Within DFT (r2SCAN), a (11-1)-oriented surface of Sr₂(O₂)F₂ (space group C2/m) (top layer F, then O, from the bulk band edges) is found to have an E_vac − E_CBM of 1.21 eV.
The C-Ca pair (C_O–Ca_Hf) in monoclinic HfO₂ (space group P2₁/c) was studied in DFT (r2SCAN), where its lowest total energy found for defects 4.6 Å apart minus that of the nearest pair in the -4 charge state equals -0.86 eV and its lowest total energy found for defects 4.92 Å apart minus that of the nearest pair in the -4 charge state equals -1.01 eV.
Within r²SCAN with HSE06 band edges, a Zn self-interstitial in ordered Cd₀.₁₂₅Zn₀.₈₇₅Se (space group F-43m) (in the growth regime where the defect forms most readily) (remark: further charges may be stable) is found to have an E_f(q = +2, EF = E_VBM) of -0.81 eV and an E_f(q = 0, EF = E_VBM) of 3.41 eV.
A substitutional As impurity at the Y site in cubic Y₂O₃ (Wyckoff position 8a (0, 0, 0)) was studied in hybrid DFT (HSE06), where its (+2/0) thermodynamic transition level above the valence band edge equals 2.44 eV, its (+2/0) thermodynamic transition level below the conduction band edge equals 3.21 eV, its (0/−2) thermodynamic transition level above the valence band edge equals 4.42 eV and its (0/−2) thermodynamic transition level below the conduction band edge equals 1.24 eV.
TiVO₄ (space group C2/m) was studied in r²SCAN+U, where its E_f equals -2.88 eV per atom.
Within r²SCAN+rVV10, a (010)-oriented surface of Sr₂Au₂Bi (space group Cmmm) (top layer Sr, then Au) is found to have a vacuum work function of 2.60 eV.
MnSb2F8 (space group C2/m) was studied in hybrid DFT (HSE06), where its theoretical Eg (monolayer) equals 5.25 eV.
A N-on-W antisite defect in ZnWN₂ (space group P6₃/mmc) (chemical potential limit: equilibrium with host decomposition phases) was studied in r²SCAN with HSE06 band edges, where its defect formation energy at mid-gap equals 7.03 eV.
Within r²SCAN+rVV10 with HSE06 band edges, a S self-interstitial in LiTlS (space group P4/nmm) (in the growth regime where the defect forms most readily) (remark: further charges may be stable) is found to have an E_f(q = 0, EF = E_VBM) of 0.78 eV, an E_f(q = -1, EF = E_VBM) of 2.46 eV and an E_f(q = -2, EF = E_VBM) of 3.69 eV.
A (1-11)-oriented surface of Au₂SnF₈ (space group P-1) (top layer F, then F and AuF, from the bulk band edges) was studied in r²SCAN+rVV10, where its E_vac − E_CBM equals 6.93 eV.
An O vacancy in ZnAlON (space group Pmc2₁) was studied in r²SCAN with HSE06 band edges (remark: further charges may be stable), where its PL FWHM (300 K, electron capture, initial charge +1) equals 0.57 eV.
Within r²SCAN+rVV10 with HSE06 band edges, a substitutional Mg impurity at the Cu site in CuHg₂AlSe₄ (space group I-4) is found to have a (+1/0) thermodynamic transition level above the valence band edge of 0.87 eV and a (+1/0) thermodynamic transition level below the conduction band edge of 0.00 eV.